{"formula": "InLa₈", "sg": "C2/m", "xc": "r²SCAN", "electrons per atom (filled shells, La 5d)": 2.3, "band centre from the Fermi level (filled shells, La 5d) [eV]": -0.91, "electrons per atom (filled shells, La 4f)": 0.1, "band centre from the Fermi level (filled shells, La 4f) [eV]": -0.59, "electrons per atom (filled shells, In 5s)": 1.2, "band centre from the Fermi level (filled shells, In 5s) [eV]": -5.23}
{"formula": "Br₉Cr₂Rb₃", "sg": "P6₃/mmc", "xc": "r2SCAN+U+rVV10", "mean Bader basin volume (Rb) [Å³]": 28.4, "mean Bader basin volume (Cr) [Å³]": 10.1, "mean Bader basin volume (Br) [Å³]": 35.5}
{"formula": "AlAs₂RbZn", "sg": "Cmme", "xc": "r2SCAN+rVV10", "electrons per atom (filled shells, Rb 4p)": 6.0, "band centre from the valence band top (filled shells, Rb 4p) [eV]": -11.52, "electrons per atom (filled shells, Zn 3d)": 10, "band centre from the valence band top (filled shells, Zn 3d) [eV]": -7.12, "electrons per atom (filled shells, Al 3p)": 1.9, "electrons per atom (filled shells, As 4s)": 1.7}
{"formula": "CaPd3F9", "sg": "Cc", "xc": "r²SCAN", "largest spin moment within a sphere [μB]": 1.23, "mean spin splitting in the top 1 eV of filled states [eV]": 0.015, "mean spin splitting in the bottom 1 eV of empty states [eV]": 0.025, "best other order less best altermagnet [meV per magnetic atom]": 3.9}
{"formula": "LaSe₃Ti", "sg": "Pnma", "xc": "r²SCAN", "electrons per atom (filled shells, La 5d)": 1.8, "electrons per atom (filled shells, La 4f)": 0.2, "band centre from the valence band top (filled shells, La 4f) [eV]": -2.26, "electrons per atom (filled shells, Ti 3d)": 2.7, "band centre from the valence band top (filled shells, Ti 3d) [eV]": -2.25, "electrons per atom (filled shells, Se 4p)": 4.6}
{"formula": "As₃Ba₂PdPt₄", "sg": "P4̄m2", "xc": "r²SCAN", "volume [Å³ per atom]": 21}
{"formula": "Cl₇Cs₂KPb₂", "sg": "I4/mmm", "xc": "HSE", "theoretical band gap [eV]": 3.2}
{"formula": "KAu(N3)4", "sg": "C2/c", "xc": "HSE", "theoretical band gap [eV]": 2.6}
{"formula": "Hf2TaInC2", "sg": "P63/mmc", "xc": "r²SCAN", "bulk modulus [GPa]": 173}
{"formula": "C₁₃H₁₅NO₃", "sg": "Cc", "xc": "r2SCAN+SOC", "r2SCAN gap with the coupling [eV]": 3.94}
{"formula": "CoNiSc₃", "sg": "Pmmn", "xc": "r²SCAN", "elastic constant (C44) [GPa]": 22.0, "elastic constant (C55) [GPa]": 21.2, "elastic constant (C66) [GPa]": 44.7}
{"formula": "Ag3GeF9", "sg": "C2/c", "xc": "r²SCAN", "bulk over shear modulus": 2.26, "longitudinal sound speed [km/s]": 3.41, "transverse sound speed [km/s]": 1.80, "mean sound speed [km/s]": 2.01, "Debye temperature [K]": 244, "minimum lattice thermal conductivity [W/(m K)]": 0.65}
{"formula": "Li4Sm3YSe8", "sg": "R-3m", "xc": "r²SCAN", "volume [Å³ per atom]": 24}
{"formula": "Ag₆Ca₁₂Mg", "sg": "Im3̄", "xc": "r²SCAN", "mean Bader charge (Ca) [e]": 1.19, "mean Bader charge (Mg) [e]": -3.29, "mean Bader charge (Ag) [e]": -1.83}
{"formula": "Ag₂AlGaY₄", "sg": "R3̄m", "xc": "r²SCAN", "states at the Fermi level per eV per atom of its element (Y 4d)": 0.94, "states at the Fermi level per eV per atom of its element (Ag 4d)": 0.071, "states at the Fermi level per eV per atom of its element (Ga 4s)": 0.012, "states at the Fermi level per eV per atom of its element (Ga 4p)": 0.16, "states at the Fermi level per eV per atom of its element (Al 3p)": 0.12}
{"formula": "CuO₈P₂Sb", "sg": "P2₁/m", "xc": "r2SCAN shifted to the HSE06 gap", "refractive index at 589 nm (at 4° from b)": 0.09, "refractive index at 589 nm (at 38° from c)": 1.43, "refractive index at 589 nm (at 43° from a)": 1.67}
{"formula": "Ag₂CdS₄Ti", "sg": "I4̄2m", "xc": "HSE", "theoretical band gap [eV]": 1.8}
{"formula": "C₁₀H₁₂AgN₅O₃", "sg": "C2/c", "xc": "r2SCAN+rVV10 shifted to the HSE06 gap", "refractive index at long wavelengths": 1.78, "electronic permittivity": 3.16, "refractive index at 589 nm": 1.83, "birefringence at long wavelengths": 0.298, "birefringence at 589 nm": 0.335, "Abbe number": 21}
{"formula": "Ca₂CuMg₂", "sg": "Cmc2₁", "xc": "r²SCAN", "electrons per atom (filled shells, Cu 3d)": 9.9, "band centre from the Fermi level (filled shells, Cu 3d) [eV]": -2.93}
{"formula": "NPdTi₂Zr", "sg": "P4/mmm", "xc": "r²SCAN", "elastic constant (C11) [GPa]": 348, "elastic constant (C12) [GPa]": 106, "elastic constant (C13) [GPa]": 99.3, "elastic constant (C33) [GPa]": 354, "elastic constant (C44) [GPa]": 78.9, "elastic constant (C66) [GPa]": 68.4}
{"formula": "Ga₃Ni₅", "sg": "Pbam", "xc": "r²SCAN", "mean Bader charge (Ni) [e]": -0.22, "mean Bader charge (Ga) [e]": 0.37}
{"formula": "Au₆Cu₅Mn", "sg": "P2/m", "xc": "r²SCAN", "largest spin moment within a sphere [μB]": 4.18}
{"formula": "InCrTe2", "sg": "R-3m", "xc": "r2SCAN+rVV10", "states at the Fermi level [per eV per atom]": 0.61}
{"formula": "I₄InNaO₁₂", "sg": "P2₁/c", "xc": "r2SCAN+rVV10 shifted to the HSE06 gap", "onset of direct absorption at 1 per μm [eV]": 4.69, "theoretical onset above band gap [eV]": 0.19, "onset of direct absorption at 10 per μm [eV]": 4.83, "direct absorption at 589 nm [per μm]": 0.00, "efficiency of an ideal solar cell 0.5 μm thick by direct absorption [%]": 0.0}